[r²SCAN+rVV10] H-passivated Si(001)-(2×1) with −3.0% biaxial in-plane strain, neutral Te atom on Si's site, 2.22 nm² supercell: ⟨d(Te–host)⟩ for the bonds of Te in the top atomic layer = 2.66 Å, average Te–host bond length for Te in the second atomic layer = 2.68 Å, d̄(Te–host), third layer, inter-row site = 2.65 Å, average Te–host bond length, fourth atomic layer, between dimer rows = 2.66 Å, average length of the Te–host bonds in the fourth atomic layer, directly beneath a dimer row = 2.59 Å, mean bond length ⟨d(Te–host)⟩ for Te at a site in the 6th atomic layer = 2.62 Å